Calculated properties

We ran RPBE on a Si dangling bond (backed by three O) near the interface of SiO2 on Si0.75Ge0.25(110) strained to Si (4.3 Å into the amorphous SiO2 from interface 2, total charge 0, reaction: Si-F + H2O → Si-OH + HF) (remark: one path at one site in one model; not checked against measurements) and found that its energy of the initial state relative to the neutral passivated site alone and H2O in the gas is 0.96 eV, its energy of the transition state relative to the neutral passivated site alone and H2O in the gas is 2.18 eV and its energy of the final state relative to the neutral passivated site alone and H2O in the gas is 1.47 eV.